1. NaKSe6At2 in R3: LAK (remark: doubtful: it includes the strain energy of another functional's geometry) formation energy per atom -0.32 eV atom⁻¹
2. InNi6Sb in P-6m2, lattice parameters set to Pd6InSb values: PBEsol+DMFT maximum long-time d-shell magnetic moment in the paramagnetic phase 0.318 μ_B, largest instantaneous d-electron local moment 1.026 μ_B, quasiparticle mass enhancement factor m*/mb 2.399
3. Cd7SeTe6 in R3m: DFT-PBEsol lowest optical-branch frequency at the BZ center (negative for an imaginary mode) 16.55 cm⁻¹, Tr(κL)/3 at 300 K 4.191 W/mK, κL (⊥ c, 300 K) 4.155 W/mK, κL along the c axis at 300 K 4.264 W/mK, isotropic average of the lattice thermal conductivity tensor at 300 K in the absence of isotopic disorder 4.248 W/mK
4. L12 Fe3Pt: PET-OMat-S (machine-learned potential) highest Gamma-point phonon wavenumber of the calculated cell 274.4 cm⁻¹
5. PtIrMnV in Pmmm: DFT-PBEsol (remark: doubtful) density of states within about 0.2 eV of the Fermi energy 0.641 states/eV per atom, mean Fermi velocity ⟨vF⟩ 4.131 10⁵ m/s, electron spin polarization in an energy window around EF -19.93 %, shear modulus (VRH average) 173.5 GPa, Young's modulus E in the Hill approximation 425.2 GPa, largest atomic spin magnetic moment 2.252 μ_B
6. Sn2Mg2Sr in I4/mmm, uniaxial [110] strain of +2.4%: r2SCAN-L volume 28.1 Å3/atom
7. Cu2GaYTe4 in P2/m: optPBE-vdW formation energy per atom -0.46 eV atom⁻¹
8. Ge2Sn3Si2C in Amm2: DFT (LDA) formation energy per atom 0.52 eV atom⁻¹
9. CdZn3Ca2Se4Te2 in P1: DFT-HSE06 theoretical smallest direct gap 2.158 eV
10. Zn3Hg2MgSe6 in P3m1: N12-SX theoretical band gap 1.14 eV
11. Ni2Co2Fe3Mn in C222: DFT-r2SCAN (remark: doubtful: it relaxed to a cell whose proportions differ from the given one's by over 8%) density of states within about 0.4 eV of the Fermi energy 0.644 states/eV per atom, electron spin polarization in an energy window around EF -56.79 %, highest Gamma-point phonon wavenumber of the calculated cell 327.6 cm⁻¹, largest atomic spin magnetic moment 3.579 μ_B, enthalpy of mixing ΔH_mix from the I-4m2 end members Mn2CoNi and Fe2CoNi -10.67 meV per atom
12. Sn6SSe4Te in P3m1: DFT-r2SCAN (remark: doubtful: the gap is so narrow that the bands may be inverted) hole effective mass mh* harmonically averaged over directions 0.445 m_0
13. AgSr2Sb in R-3m: DFT-PBEsol lowest optical-branch frequency at the BZ center (negative for an imaginary mode) 60.81 cm⁻¹
14. CdPdRhSc in F-43m: DFT-r2SCAN volume 16.7 Å3/atom
15. Ga2CoNi in P4/mmm: DFT-r2SCAN formation energy per atom -0.26 eV atom⁻¹
16. AlZn4Pt2Si in P-6m2: DFT-HSE06 density of states within about 0.2 eV of the Fermi energy 0.128 states/eV per atom